formula  symmetry  system  functional  remark  γ_surf [J/m²]  expt.
B2 CuZn  -  (110)-oriented surface, 10.5 Å thick layer  PET-OMat-S (machine-learned potential)  -  1.1  -
AgCoO2  R-3m, No. 166  (11-20)-oriented surface, 8.5 Å thick layer  PET-MAD-S 1.6 (machine-learned potential)  -  1.7  -
wurtzite AlN  -  (10-10)-oriented surface, 8.1 Å thick layer  DFT-PBE  doubtful: it includes the strain energy of another functional's geometry  2.2  -
brookite TiO2  -  (010)-oriented surface, 9.2 Å thick layer  DFT-PBE  doubtful: it includes the strain energy of another functional's geometry  0.9  TiO2 (brookite, Pbca): mean surface energy 1 J/m² (calorimetry)
LiAlSi  P4/nmm, No. 129  (001)-oriented surface, 19.9 Å thick layer  DFT-PBE  doubtful: it includes the strain energy of another functional's geometry  0.4  -
monoclinic Cr3Se4  C2/m  (110) surface, 10.5 Å film  PET-OMat-S (machine-learned potential)  -  0.5  -
MnP-type PtSi  -  (010)-oriented surface, 5.5 Å thick layer  MACE-MPA-0 (machine-learned potential)  -  1.4  -
M'-YTaO4  P2/c  (010) surface, 5.4 Å film  DFT-PBE  doubtful: it includes the strain energy of another functional's geometry  0.5  -